crystal & space group & functional & remark & density of states within about 0.2 eV of the Fermi level [states/eV per atom] \\
\hline
PdAu & P2/m & DFT-PBEsol & doubtful & 0.707 \\